{"formula": "Ag1 Ca6 Pd5 (010)", "sg": "Cmmm", "case": "d_slab = 14.9 Å", "xc": "DFT (LDA)", "remark": "doubtful", "density of states N(E) averaged over approximately E_F ± 0.2 eV [states/eV per atom]": 0.337}